Simulation summary

| formula | symmetry | case | theory | remark | result |
|---|---|---|---|---|---|
| ferroelectric lithium metatantalate | R3c | point defect Pt_Ta | r2SCAN | the spin is unsure | number of unpaired electrons in the -3 charge state 0.0; Pt local moment for q = +3 (PAW sphere) 0.57 μB; Pt local moment for q = +2 (PAW sphere) 0.81 μB; Pt local moment for q = +1 (PAW sphere) 0.63 μB; Pt local moment for q = 0 (PAW sphere) 0.37 μB; Pt local moment for q = -2 (PAW sphere) 0.59 μB |
| rhombohedral IGZO | R3m | point defect Sr_In, modeled as ordered, net charge -1 per defect, ignoring phonon scattering by free carriers, mean over all directions | HSE06 (partly with r2SCAN force constants) + T-matrix and Boltzmann transport | the same calculation in r2SCAN missed its lab check on dopants that give free carriers; the defect's scattering is probably a little low; the real, disordered material conducts heat much less well | phonon thermal conductivity at 300 K and a defect density of 1 × 10¹⁷ cm⁻³ 24.6 W m⁻¹ K⁻¹; lattice thermal conductivity at 300 K for a defect concentration of 1 × 10¹⁸ cm⁻³ 24.6 W m⁻¹ K⁻¹; phononic thermal conductivity at 300 K with 1 × 10¹⁹ defects per cubic centimetre 24.4 W m⁻¹ K⁻¹; lattice contribution to the thermal conductivity at 300 K with 1 × 10²⁰ defects per cm³ 23.0 W m⁻¹ K⁻¹; 300 K lattice thermal conductivity at a defect density of 1E21 cm-3 17.4 W m⁻¹ K⁻¹ |
| amorphous 1:2:1 indium-gallium-zinc oxide | - | O atom (bonded to 2 In and 2 Ga; 2.71 Å from the defect) at interstitial H (charge -1; as H on metal; nearest metals Zn at 1.6 Å, Ga at 1.8 Å, Ga at 2.6 Å, Ga at 3.2 Å and In at 3.2 Å) | r2SCAN | not checked against measurements; a learned potential made the glass; usually not the lowest form at this charge; includes a lasting rearrangement of the glass; without the cell's charged background, about 0.2 eV higher per unit of positive charge; with the core hole its sign may differ | initial-state O 1s core-level binding energy shift relative to the O average in the defect-free film 0.14 eV; initial-state ΔBE(O 1s) vs. the same atom without the defect -0.53 eV |
| gaseous n-C5H12 | - | name: pentane | G0W0@ωB97X-D3(BJ)//ωB97X-D3(BJ) | - | ionisation energy of occupied level 7, counted from the highest, degenerate levels grouped 14.1 eV; ionisation energy of occupied level 8, counted from the highest, degenerate levels grouped 14.1 eV; ionisation energy of occupied level 9, counted from the highest, degenerate levels grouped 15.2 eV; ionisation energy of occupied level 10, counted from the highest, degenerate levels grouped 16.3 eV; ionisation energy of occupied level 11, counted from the highest, degenerate levels grouped 19.3 eV; ionisation energy of occupied level 12, counted from the highest, degenerate levels grouped 20.0 eV |
| the reaction CH3CH2OH* → CH3CH2O* + H* on Mo(110) precovered with 8.9 Cl per nm² | - | 1.12 nm² cell | harmonic transition-state theory on optB88-vdW//rev-vdW-DF2 | the same calculation in rev-vdW-DF2 missed its lab check on clean surfaces' barriers | log10 k_f(200 °C) in s⁻¹ 3.4; log10 k_f(300 °C) in s⁻¹ 4.6; log10 k_f(400 °C) in s⁻¹ 5.5; log10 of the probability of reaction per impinging gas molecule at 300 °C, provided the layer does not block it -8.1 |
| surface reaction SiH3CH3(a) → CH3(a) + SiH3(a) on Si-terminated NbSi2(10-12) with Br preadsorbed at 6.5 atoms nm⁻² | - | supercell area of 1.53 nm² | r2SCAN+rVV10//rev-vdW-DF2 | the same calculation in rev-vdW-DF2 missed its lab check on clean surfaces' barriers; the surface itself rearranges; the layer rearranges into a higher form than its reference, and a lower one may exist | transition-state energy relative to the separately adsorbed products 1.58 eV; apparent activation barrier, referenced to the gas-phase reactant 1.55 eV |
| a-In2O3 | - | In atom (bonded to 5 O; 2.82 Å from the defect) at an O vacancy with one H 3.3 Å away (charge -1; as H on metal; the missing O was bonded to 3 In; the metals nearest to the vacant site are In at 1.4 Å, In at 1.9 Å, In at 2.3 Å, In at 3.1 Å and In at 3.8 Å) | HSE06 on r2SCAN geometries | such values missed their lab check, which had only other elements; a learned potential made the glass; metals trap two of the electrons, and in HSE06 such forms are almost never as stable as charge +1 | C_Q (e²qQ/h) of ¹¹⁵In 272 MHz |
| bare β-Si3N4(0001) | - | C atom (in C11H22HfN3; bonded to 2 C and Hf, and to Si of the surface) of reacted HfCp(NMe2)3 (split into C11H22HfN3 (on N and Si) and H (on N)), coverage 0.67 per nm² | HSE06 ΔSCF on r2SCAN+rVV10 geometries | its lab check passed, but had no case like this; the surface is metastable, as it has a lower form; other products may be lower | C 1s binding energy (referenced to the vacuum level of the adsorbate-free surface, calibrated to one measured line) 289.78 eV |
| hexagonal dipalladium silicide | P-62m | hafnium diffusing by the vacancy mechanism, on the Pd sublattice, in a pair with one Pd vacancy | r2SCAN | not checked against measurements; the whole cell distorts, so it may depend on the cell's size | solute–vacancy binding energy (positive = attractive) 0.10 eV |
| Co substituting for Ru at the coincidence interface of RuAl(110) with N-terminated TiN(111) | - | one solute atom per 1.64 nm², matched at 13:21 surface cells, rotated by 11.3°, TiN strained by 1.7% and -1.2% | RPBE | the same calculation in r2SCAN missed its lab check; an idealized interface, with no sites tried inside the TiN | Rice-Wang change in cleavage work per impurity atom (negative when embrittling), impurity left on the TiN side of the cleaved interface 0.62 eV |
| amorphous In-Ga-Zn oxide (In:Ga:Zn = 2:3:1) | - | O atom (bonded to 2 In and 1 Ga; 3.43 Å from the defect) at interstitial H (charge -1; as a hydroxyl; nearest metals Ga at 2.3 Å, Ga at 2.3 Å, Ga at 2.7 Å, In at 2.8 Å and In at 2.9 Å) | r2SCAN | not checked against measurements; a learned potential made the glass; metals trap two of the electrons, and in HSE06 such forms are almost never as stable as charge +1; without the cell's charged background, about 0.2 eV higher per unit of positive charge; with the core hole its sign may differ | initial-state O 1s core-level binding energy shift relative to the O average in the defect-free film 0.04 eV; initial-state ΔBE(O 1s) vs. the same atom without the defect -0.04 eV |
| Au | Fm-3m | interstitial H at the 1/2⟨110⟩ 60° dislocation, Burgers vector 1/2⟨110⟩, line along ⟨110⟩, glide plane (111), one defect per 8.7 Å of line | PBEsol | - | d_NN(H) in the bulk 1.86 Å; Lowdin charge of H, bulk -0.23 e |
| As dangling bond (backed by one As, one Ga and one In) with added Cl near the interface of Al2O3 on As-terminated In0.5Ga0.5As(001) | - | 1.3 Å from interface 2 on the In0.5Ga0.5As side, bottom As-terminated In0.5Ga0.5As(001) surface in contact with Al2O3 | HISS | one site in one model; the site was built around H, so may be tight; a lower structure may be missing; the passivant doesn't stay bonded at the defect; the defect moves or rebonds away from this site; not checked against measurements | energy required to remove the Cl atom to a free neutral atom at fixed defect charge -1 2.34 eV; E_bind(Cl) (isolated-atom reference, exothermic positive, E_F = E_CBM of In0.5Ga0.5As) 2.52 eV |
| hydroxyl-terminated monoclinic HfO2(-111) with 2.3 terminal and 2.3 bridged OH per nm² | - | band of the antisymmetric Hf-O stretch of O bonded to four Hf (mixed with the Hf-O stretch of OH bonded to two Hf; one mode per cell) at the reacting site after the step O-HfCl3* + H2O → O-HfCl2(OH)* + HCl (earlier: HfCl4 binds at O-H and loses Cl as HCl), 1.3 nm² surface cell | PBEsol | not checked against measurements; the product may have lower forms; less sure, as it couples to atoms that were held; rough, from few k-points | sum of the two in-plane components of the infrared intensity per cell 180 km/mol |
| trigonal Al3Ni2 | P-3m1 | cleavage fracture on (11-20) planes, D5_13-type, Ni/Al termination on both fracture surfaces, cut across a 2.00 Å interplanar gap | r2SCAN | - | decohesion energy without relaxation at a separation of 0.15 Å beyond the equilibrium interplanar spacing 0.119 J/m^2; decohesion energy without relaxation at a separation of 0.3 Å beyond the equilibrium interplanar spacing 0.399 J/m^2; decohesion energy without relaxation at a separation of 0.45 Å beyond the equilibrium interplanar spacing 0.760 J/m^2; decohesion energy without relaxation at a separation of 0.55 Å beyond the equilibrium interplanar spacing 1.021 J/m^2; decohesion energy without relaxation at a separation of 0.6 Å beyond the equilibrium interplanar spacing 1.152 J/m^2; decohesion energy without relaxation at a separation of 0.8 Å beyond the equilibrium interplanar spacing 1.664 J/m^2 |
| the reactant complex of the gas-phase oxidative addition Rh(Me-amd)(CO) + H2S → RhH(Me-amd)(SH)(CO) | - | singlet; Me-amd: N,N'-dimethylacetamidinate | PBE0-D3(BJ)//ωB97X-D3(BJ) | not checked against measurements | ΔH(298 K) relative to separated reactants -130.1 kJ mol⁻¹ |
| wurtzite aluminium nitride | P63mc | V_Al-Zn_Al complex, charge -1, spin 3/2, about Cs symmetry, nucleus: Al with 4 N at 1.87 to 1.89 Å, 3.75 Å from the atom with the most spin, mean of 2 alike | r2SCAN on HSE06 geometries | the isotropic part lacks core polarization | a_iso(²⁷Al) -8.87 MHz; axial part b of the aluminum-27 hyperfine interaction (A∥ = A_iso + 2b) 0.29 MHz |
| CHCC(ads) → CH(ads) + C2(ads) on Al/Cu-terminated θ CuAl2(101) | - | - | r2SCAN+rVV10//rev-vdW-DF2 | not checked against measurements; the surface itself rearranges | reaction energy with each species adsorbed separately 0.86 eV |
| a free-standing (001) film of 4 cation layers cut from tetragonal (P42/nmc) Hf0.5Zr0.5O2 | - | indexed on a 3.6 × 3.6 × 5.2 Å cell, Hf and Zr in alternate planes, with 2 × (O replaced by 2 F) on each face per 26 Å² cell | PBEsol on r2SCAN+rVV10 geometries | not checked against measurements; the film left that phase as it relaxed, and what it became depends on the search; the bare film is only metastable | substitution energy per O replaced with 2 F, relative to the clean slab, with HF as reactant and H2O as by-product (negative if exothermic) -2.131 eV |
| the aqueous cleavage of the Ge-Si bond of GeH2F-SiH3 (a cluster model of SiGe) by OH⁻ | - | 3 further explicit waters, etchant at 1 mol/L, associative path | ωB97M-V/SMD//B3LYP-D4 | this method missed its lab check; the change with temperature is unreliable; ωB97M-V's barriers for Ge and SiGe are far above those from measured etch rates | activation free energy at 80 °C (largest rise from the reactants or any earlier minimum) 93.3 kJ mol⁻¹; log10 of the pseudo-first-order Eyring rate constant per bond in s⁻¹ at 80 °C and 1 mol/L etchant -0.9 |
| amorphous Ga-Zn-O with Ga:Zn = 1:2 | - | Zn atom (bonded to 5 O at 1.99 to 2.23 Å), quenched structure 4, no defects | HSE06 on r2SCAN geometries | such values missed their lab check; a learned potential made the glass | zinc-67 quadrupolar coupling C_Q 16.2 MHz |
| amorphous 2:1:2 indium-gallium-zinc oxide | - | nearest metal to an H on metal at interstitial H (charge -1) | HSE06 ΔSCF on r2SCAN geometries | not checked against measurements; a learned potential made the glass; without the cell's charged background, about 0.2 eV higher per unit of positive charge; some sites aren't minima in HSE06; some sites include a lasting rearrangement of the glass; most sites probably have a lower form | In 3d ⟨ΔE_b⟩ over 7 In sites (zero at the mean In binding energy of the film without defects) -0.10 eV; In 3d XPS binding-energy shift from the element's average in the defect-free film (lowest of 7 sites occupied by In) -0.48 eV; In 3d BE shift vs. the defect-free film's In mean (highest of 7 sites occupied by In) 0.16 eV; ΔE_B(In 3d) averaged over the 3 sites with a first coordination shell of 4 O and 1 H, measured from the mean In value in the film without defects -0.13 eV; ΔE_B(In 3d) averaged over the 3 sites with a first coordination shell of 5 O and 1 H, measured from the mean In value in the film without defects -0.15 eV |
| hexagonal lanthanum sesquioxide | P-3m1 | point defect C_La, spin-polarized, total moment 0 μB at charge state -1 and 1 μB at charge state -2, not the lowest-energy structure but a metastable one at charge state -1 | r2SCAN | it has rearranged away from the named sites; one charge is never the lowest (negative U); the same atoms are lower as another defect; the host also self-traps holes; such energies were too low in their lab check | E_em^vert (h⁺ capture, initial q = -2) 2.31 eV |
| hydroxylated wurtzite ZnO(0001), with 5.6 bridging OH per nm² | - | surface O atom (bonded to H and Zn, and to Cl of the adsorbate; 0.6 Å above the adsorbate-free surface's top heavy atom) beside intact adsorbed Cl2, coverage 0.92 per nm² | r2SCAN on r2SCAN+rVV10 geometries | the slab has an unscreened polarization field; partly dissociated, with a bond stretched by over 18%; at best metastable, as a reacted form is lower; a bond of the surface opens | O Bader charge (ground state) -1.00 e |
| gas-phase reaction of IrCl3 with SiH2Cl2 giving the oxidative-addition product IrH(SiHCl2)Cl3 | - | - | PW6B95-D3(BJ)//ωB97X-D3(BJ) | the same calculation in ωB97M-V missed its lab check on transition metals' reaction enthalpies; a species has a lower, rearranged form; strong spin-orbit coupling is left out; a species is a high-lying triplet, not what would really form | ΔH_rxn at 298 K -103.7 kJ mol⁻¹ |
| hydrogenated silicon-rich silicon nitride (SRN, a-SiN:H, H atomic fraction 13%) represented by Si52N56H16 | - | reaction Si-Si + HCl → Si-Cl + H-Si of one molecule with one Si-Si bond, one typical site, d(Si–Si) = 2.44 Å, attacked Si bound to 3 N + 1 Si, leaving Si to 3 N + 1 Si, ∠(attacked–leaving–neighbor) = 90°, 114°, 119° | r2SCAN+rVV10 | this method missed its lab check on reaction energies; the glass is a bond-switching model | overall reaction energy from the free gas molecule and guest-free glass to the product (negative if downhill) 1.56 eV |
| bare Ge(100), with buckled dimers (p(2×2)) | - | band of the umbrella of CH3 bonded to Si (3 modes per cell) at the reacting site after the step SiMe3(NMe2) → SiMe3* + NMe2*, 1.3 nm² cell | PBEsol | the product may have lower forms | intensity-weighted centroid of the harmonic frequencies 1194 cm-1 |
| amorphous 1:3:6 indium-gallium-zinc oxide | - | O atom (bonded to 4 Zn; 2.77 Å from the defect) at an O vacancy with one H 2.9 Å away (charge -1; as H on metal; the missing O was bonded to 1 Ga and 3 Zn; the metals nearest to the vacant site are Zn at 1.7 Å, Ga at 1.7 Å, Zn at 1.7 Å, Zn at 2.6 Å and Zn at 2.9 Å) | HSE06 on r2SCAN geometries | such values missed their lab check; a learned potential made the glass; metals trap two of the electrons, and in HSE06 such forms are almost never as stable as charge +1 | ¹⁷O QCC (C_Q) -2.68 MHz |
| Ru(0001) (clean) | - | band of the bend of CH bonded to two C and N (the higher in wavenumber of 2 such; 2 modes per cell) at the reacting site after the step SiH3(NiPr2) → SiH3* + NiPr2*, 1.0 nm² surface cell | r2SCAN+rVV10 | such values missed their lab check in r2SCAN+rVV10; the product may have lower forms | ν̃_harm of the band's lowest-wavenumber component 1331 cm-1; highest harmonic frequency in the band 1338 cm-1 |
| amorphous Si2N2O terminated with 1.7 NH2, 3.4 OH and 3.4 NH groups per nm² | - | etch step (*NH)2(*O)Si(OH) + H2O(g) → (*NH)(*O)Si(OH)2 + *NH2 (H2O breaking the Si-N back bond, with a neighbouring group of the surface as the proton's relay), attack on the 1.73 Å bond of the Si with pre-reaction bonds to O (1.62, 1.66 Å) and N (1.70, 1.73 Å), in a cell of 1.18 nm² | r2SCAN+rVV10 | its edge-sharing tetrahedra may be unusually reactive; one patch of a glass that a learned potential made; one site of one small amorphous model; the surface is metastable, as it has a lower form | new Si-O bond length in the product 1.63 Å; new O-H bond length in the product 0.97 Å; new N-H bond length in the product 1.01 Å |
| V_Ga near the SiO2/GaN(1-100) interface | - | interface 1, 6.3 Å into GaN, 4×N coordination | HSE06 | one site in one model; the defect moves or rebonds away from this site; this method missed its lab check; includes rebonding | configuration coordinate displacement ΔQ for the +3/0 transition 12.3 amu^½ Å |
| reaction Co(iPr-amd)2* → Co(CH3CH(CH3)NC(CH2)NCH(CH3)CH3)(iPr-amd)* + H* on Si-terminated CoSi2(111) precovered with 0.7 iPr-amd per nm² | - | 1.49 nm² cell, iPr-amd: N,N'-diisopropylacetamidinate | RPBE//rev-vdW-DF2 | the barrier may be far too high, as the path may not begin at the reactant's lowest pose; may be bound too weakly, as this method favours another spin; the top lies below the separated reactants or products | apparent activation barrier, referenced to the gas-phase reactant 1.94 eV |